compound  symmetry  system  method  q_Bader(Cd) [e]  local magnetic moment on Cd [μB]  closest Cd-C contact [Å]
titanium carbide  Fm-3m, #225  cadmium replacing titanium  DFT-r2SCAN  0.90  0  2.29